Simulation summary

At the PBE+SOC level, a sheet of WMo3SSe7 (remark: doubtful) shows an ionization potential of 5.30 eV.
According to r²SCAN, a sheet of HfS2 has an ionization potential of 6.73 eV.
At the LDA level, an ultrathin sheet of Cr4S3OBr4 (both in-plane lattice constants changed by +0.5%) (remark: doubtful) shows an ionization potential of 5.69 eV.
According to PBEsol, a sheet of MoS2 has an ionization potential of 5.94 eV.
According to rSCAN, an ultrathin sheet of Bi2S3 (bismuth sulphide) (both in-plane lattice constants changed by +1.2%) has an ionization potential of 6.73 eV.
According to PBEsol, a sheet of AlN (+1.6% uniaxial strain along a shortest lattice vector, other dimensions held) has an ionization potential of 5.41 eV.
At the r²SCAN level, an ultrathin sheet of PTeSbSe2 (remark: doubtful) shows an ionization potential of 4.86 eV.
According to PBEsol, an ultrathin sheet of SnPt2Se6 (tin platinum selenide) (both in-plane lattice constants changed by +0.5%) has an ionization potential of 5.46 eV.
At the PBE level, a sheet of Hf4S3Te3Se2 (+2% biaxial strain in its plane) shows an ionization potential of 4.93 eV.
At the PBE level, an ultrathin sheet of ordered WSe1.75S0.25 (remark: doubtful) shows an ionization potential of 5.06 eV.
According to PBE, an ultrathin sheet of HfZr3Se6S2 has an ionization potential of 5.54 eV.
At the HSE06@PBE level, a sheet of In6Te3SeS2 (remark: doubtful) shows an ionization potential of 5.98 eV.